We ran HSE06 on FrLi3S2 (No. 164) (biaxially strained by -2% in the (10-10) plane) and found that its theoretical band gap is 3.46 eV.
As measured, BaTiO3 (tetragonal, P4mm) has a smallest direct gap of 3.05 eV (single crystal, 298 K, from k^2 extrapolation, optical absorption edge). When rhombohedral BaTiO3 (R3m) is calculated with HSE06, the theoretical smallest direct gap is 4.347 eV.
We ran HSE06 on Sc2CuGa3 (No. 156) (fixed Sc2AuGa3 cell) and found that its theoretical band gap is 0.00 eV.
We ran PBEsol on Sc3InGaN5 (No. 160) and found that its hole mass (harmonic mean over directions) is 0.586 m_e, its shear modulus (Hill average) is 111.0 GPa, its Young's modulus (Hill average) is 282.7 GPa, its elastic constant C11 is 398.4 GPa and its elastic constant C12 is 132.1 GPa.
We ran LDA on Sc2S3 (C2/m) and found that its volume is 20.1 Å³ per atom.
When Ti6In2CN (No. 225) is calculated with PBEsol, the formation energy is -0.82 eV per atom.
When CsScBiH (No. 156) is calculated with HSE06, the volume is 34.8 Å³ per atom.
We ran OFR2 on Li2InAsS4 (No. 121) and found that its formation energy is -0.66 eV per atom.
We ran AM05 on CdInGaSe2Te2 (No. 5) (+1.2% [001] uniaxial strain) and found that its volume is 31.1 Å³ per atom.
When NbIrCo (P63/mmc) is calculated with r²SCAN+SOC, the density of states within about 0.2 eV of the Fermi level is 0.740 states/eV per atom.
We ran r²SCAN+SOC on W2IrNi (No. 25) (uniaxially strained by +3% along [100], zero transverse strain) and found that its density of states within about 0.2 eV of the Fermi level is 0.645 states/eV per atom, its mean Fermi velocity is 4.047 10⁵ m/s, its energy relative to the unstrained cell is 21.01 meV/atom and its uniaxial stress, positive in tension is 15.15 GPa.
When Ti2Se3 (R-3c) is calculated with r²SCAN (remark: without LO-TO splitting), the highest zone-center phonon frequency is 315 cm⁻¹.
We ran PET-OMat-S (machine-learned potential) on HgZnCdSe3 (Cc) and found that its transverse speed of sound in a polycrystal is 1.731 km/s and its elastic Debye temperature is 190.4 K.
When CdB2GeO6 (No. 148) is calculated with r²SCAN (remark: doubtful), the hole mass (harmonic mean over directions) is 1.666 m_e.
When Li3N (No. 221) (-1.5% [001] uniaxial strain) is calculated with HSE06, the theoretical smallest direct gap is 2.583 eV.
We ran PET-OMAD-S (machine-learned potential) on ordered Zr0.75Ti0.25S2 (No. 166) and found that its volume is 21.5 Å³ per atom.
When Ni3S (Cmcm) is calculated with PBEsol, the density is 7.686 g/cm³, the mean distance to the nearest neighbour is 2.140 Å, the lattice constant a is 6.687 Å, the lattice constant b is 5.006 Å, the lattice constant c is 5.373 Å and the mean distance from the Ni site to its 2 nearest neighbours is 2.150 Å.
We ran LDA on Ca3AlGa2Si2TaO14 (No. 5) and found that its mean electron effective mass is 0.74 electron masses.
We ran PET-MAD-S 1.6 (machine-learned potential) on Sc2PdCuAl4 (No. 38) and found that its lowest optical phonon at the zone centre (negative if imaginary) is 128.4 cm⁻¹.
We ran HSE06 on BaLaAgS3 (No. 63) (uniaxially strained by +3% along [001], zero transverse strain) and found that its theoretical smallest direct gap is 2.972 eV, its energy relative to the unstrained cell is 5.642 meV/atom and its uniaxial stress, positive in tension is 2.178 GPa.
We ran PBEsol on Mg2ZrN2 (P-3m1) (-1% uniaxial strain along [0001]) and found that its density of states within about 0.2 eV of the Fermi level is 0.250 states/eV per atom, its energy relative to the unstrained cell is 0.880 meV/atom and its uniaxial stress, positive in tension is -2.105 GPa.
We ran r²SCAN on Fr2LuAgBr6 (Fm-3m) (remark: without LO-TO splitting) and found that its highest zone-center phonon frequency is 183 cm⁻¹.
We ran mTASK on SnGeSi4 (No. 44) and found that its hole mass (harmonic mean over directions) is 0.181 m_e.
We ran rVV10 on FeCo3S4 (No. 121) and found that its net magnetic moment is 0.09 μB per atom.